At the DFT-PBE level, Dy$_3$Fe$_2$Al$_6$ in Pmmn, No. 59 shows a volume of 18.9 Å^3/atom.